HSE gives Cu2In2STeSe2 in C2 (remark: doubtful: it includes the strain energy of another functional's geometry) a ΔE_mix vs. C2 Cu2In2SSe3 and C2 Cu2In2STe3 of 5.330 meV/atom.